Computed values

NH3 adsorbed on α-cristobalite SiO2(101) with 4.9 Cl per nm², coverage 0.61 per nm², intact; r2SCAN+rVV10 (remark: not checked against measurements); adsorption energy, negative when adsorption is favourable -0.29 eV